beta-N$_4$Si$_3$, -0.8% (0001) biaxial strain | RPBE (remark: doubtful: it includes the strain energy of another functional's geometry) | elastic strain energy: 7.694 meV/atom
rock-salt InN, uniaxially strained by -1.6% along [001] | rSCAN | elastic strain energy: 2.406 meV/atom | axial stress under uniaxial loading (tensile positive): -3.922 GPa